DFT results

MACE-MPA-0 (machine-learned potential) run on tetragonal Ca₂MgHgBi₄ intermetallic [I4̄m2, #119] finished: min. optical phonon freq. at Γ (imag. as negative) = 18.93 cm^-1
GGA-PBEsol run on tetragonal Ti₂Nb₃Ni₅ intermetallic [P4/mmm, #123] finished: min. optical phonon freq. at Γ (imag. as negative) = 60.82 cm^-1
SevenNet-0 (machine-learned potential) run on trigonal barium manganese osmium oxide (BaMnOsO₆) [P312, #149] finished: min. optical phonon freq. at Γ (imag. as negative) = 80.97 cm^-1
PET-OMat-S (machine-learned potential) run on orthorhombic ScPtAuCu intermetallic [Pmmm, #47] finished: min. optical phonon freq. at Γ (imag. as negative) = 59.95 cm^-1
GGA-PBEsol run on trigonal YGeTaO₆ [P312, #149] finished: min. optical phonon freq. at Γ (imag. as negative) = 89.16 cm^-1, one-third of the trace of the high-frequency dielectric tensor = 4.466, photon energy at which the absorption coefficient reaches 10 μm⁻¹ = 4.133 eV, reflectivity R(λ = 589 nm) = 14.92 %, 589 nm refractive index = 2.259, optical extinction coefficient at a wavelength of 589 nm = 0.000
GGA-PBEsol run on tetragonal barium copper gold antimonide (Ba₄CuAuSb₂) [P4/mmm, #123] finished: min. optical phonon freq. at Γ (imag. as negative) = 34.24 cm^-1
MACE-MPA-0 (machine-learned potential) run on monoclinic barium strontium zinc telluride (BaSr₂ZnTe₄) [P2/m, #10] finished: min. optical phonon freq. at Γ (imag. as negative) = -52.08 cm^-1
MACE-MPA-0 (machine-learned potential) run on tetragonal ZrPt₅Ag₂ intermetallic [I4/mmm, #139] finished: min. optical phonon freq. at Γ (imag. as negative) = 67.27 cm^-1
SevenNet-0 (machine-learned potential) run on trigonal cadmium mercury zinc selenide (CdHg₃Zn₄Se₈) [P3m1, #156] finished: min. optical phonon freq. at Γ (imag. as negative) = 14.39 cm^-1
HSE06 run on Sr6SiGeO2 [P4/mmm] finished: min. optical phonon freq. at Γ (imag. as negative) = 55.53 cm^-1
PET-OMAD-S (machine-learned potential) run on tetragonal Rb₂CdSiTe₄ [I4̄2m, #121] finished: min. optical phonon freq. at Γ (imag. as negative) = 36.14 cm^-1
HSE12s run on cubic Ta₇Fe intermetallic [Im3̄m, #229] finished: min. optical phonon freq. at Γ (imag. as negative) = 56.61 cm^-1